Crystal & Space group & Method & Result \\
\hline
Al₃₂SbN₃₁ & P-43m & HSE & calculated band gap including spin-orbit coupling 2.09 eV \\
Sc3MoN4 & C2/m & r²SCAN & formation energy -1.77 eV atom⁻¹ \\